First-principles data

## the aqueous cleavage of the Si-C bond of Si(CH2SiH3)2(OH)-CH2SiH3 (a cluster model of SiC or SiCO) by HF, 3 further explicit waters, etchant at 1 mol/L, dissociative path
ωB97M-V/C-PCM//B3LYP-D4 results
remark: this method missed its lab check; the change with temperature is unreliable
log10 of the pseudo-first-order Eyring rate constant per bond in s⁻¹ at 80 °C and 1 mol/L etchant: -11.5

## two-atom system of uncharged Ne and Tc in free space, lowest electronic state found, relative to the separate atoms
scalar-relativistic Hartree-Fock results
remark: not checked against measurements
interaction potential at an internuclear distance of 1.8 Å: 3.332 eV
interaction potential at an internuclear distance of 2 Å: 1.778 eV
interaction potential at an internuclear distance of 2.2 Å: 1.054 eV
interaction potential at an internuclear distance of 2.4 Å: 0.669 eV
interaction potential at an internuclear distance of 2.6 Å: 0.438 eV
interaction potential at an internuclear distance of 2.8 Å: 0.288 eV

## Hf2Ni2Sn [P4/mbm]
LAK results
remark: not checked against measurements; the lattice has imaginary phonons at 295 K in one or more functionals
specific Sharvin conductance, (001) plane: 0.698 ×10¹⁵ S/m²
specific Sharvin conductance, (100) plane: 0.240 ×10¹⁵ S/m²
specific Sharvin conductance, (110) plane: 0.232 ×10¹⁵ S/m²
specific Sharvin conductance, (101) plane: 0.644 ×10¹⁵ S/m²
specific Sharvin conductance, (111) plane: 0.602 ×10¹⁵ S/m²
ballistic conductance per area, mean over all planes: 0.432 ×10¹⁵ S/m²

## amorphous InGaZnO4, Ga atom (bonded to 4 O; 2.81 Å from the defect) at an O vacancy holding one H (charge -1; as H on metal; the missing O was bonded to 2 In, 1 Ga and 1 Zn; nearest metals In at 1.6 Å, In at 2.0 Å, Zn at 2.2 Å, Ga at 3.3 Å and Ga at 3.4 Å)
r2SCAN meta-GGA results
remark: not checked against measurements; a learned potential made the glass; metals trap two of the electrons, and in HSE06 such forms are almost never as stable as charge +1; without the cell's charged background, about 0.2 eV higher per unit of positive charge; with the core hole its sign may differ
initial-state Ga 1s core-level binding energy shift relative to the Ga average in the defect-free film: 0.16 eV
initial-state Ga 1s core-level shift (CLS) from the same atom's binding energy in the pristine structure: 0.09 eV

## gas-phase reaction Al(dmae)3 → Al(dmae)2 + dmae, dmae: 2-dimethylaminoethoxo
PBE0-D3(BJ) results
remark: not checked against measurements
bond dissociation enthalpy (BDE) at 298 K: 476.0 kJ/mol
reaction entropy change at 298 K, 1 bar: 214 J/(mol K)

## Ca2ZrO4 member of the Ruddlesden-Popper homologous series, (001) film at -2% biaxial strain, space group Pbca, the ideal Ruddlesden-Popper cell's axes a ≤ b
r2SCAN+rVV10 results
remark: not checked against measurements
lattice parameter a: 3.969 Å
cell length b: 3.969 Å
lattice parameter c: 12.037 Å
unit-cell volume per formula unit (V/Z): 94.81 Å^3
avg. ∠M–X–M (X = anion linking MX₆ octahedra): 145.3 °

## AlH2(N(CH3)2)* on Al-terminated RuAl(100)
r2SCAN+rVV10//rev-vdW-DF2 results
remark: the same calculation in rev-vdW-DF2 missed its lab check
E_ads (negative if bound): -2.96 eV
formation energy taking Al(s), CH4(g), NH3(g) and H2(g) as the reference states: -0.22 eV

## formation of the H⁺ fragment ion from gaseous CH2FCF2⁺ by neutral loss of C2HF3, parent molecule: 1,1,2-trifluoroethyl radical
ωB97M-V//ωB97X-D3(BJ) results
remark: not checked against measurements
E_diss at 0 K: 7.06 eV

## monoclinic Ga2O3, missing Ga atom, on the Ga site with 4 O neighbours at a mean 1.84 Å, net spin 1 μB at charge 0 and 2 μB at charge -1, in a metastable form at charge 0
HSE06 hybrid DFT results
remark: one charge is never the lowest (negative U); may be a broken-symmetry spin state; the carrier changes its orbital on the way; the host also self-traps holes; from an extrapolated curve; such barriers missed their lab check, and real ones can be far lower
hole capture barrier Eb (classical, CCD, initial charge state q = -1): 0.00 eV

## amorphous ZrO2 on amorphous Al2O3, O atom (bonded to 3 Al at 1.78 to 1.97 Å; 2.4 Å from the defect's centre; 1.6 Å into the amorphous Al2O3 from the interface) at an O vacancy (charge 0; 0.3 Å into the amorphous Al2O3 from the interface) in a stack
PBEsol ΔSCF on HSE06 geometries results
remark: atoms' shifts narrowly missed their lab check; one small model of the interface; includes this model's interface dipole
core-level shift (CLS) of O 1s from its mean binding energy inside the pristine (defect-free) amorphous ZrO2: 1.04 eV
initial-state term of the O 1s XPS chemical shift, measured from the mean peak position within the amorphous ZrO2 layer of the model without the defect: 0.33 eV
ΔBE(O 1s), final-state component, w.r.t. avg. BE inside defect-free a-ZrO2: 0.71 eV

## gas-phase dissociative ionization e⁻ + dmp → (CH3)2NCH2CH2 + CH2⁺ + 2 e⁻, parent molecule: 3-dimethylaminopropyl radical
ωB97M-V//ωB97X-D3(BJ) results
remark: not checked against measurements
thermochemical onset at 0 K: 14.49 eV

## gaseous MoPhCl5⁺, doublet, rearranged, cation of: pentachloro(phenyl)molybdenum
ωB97X-D3(BJ) results
zero-point energy EZP: 2.703 eV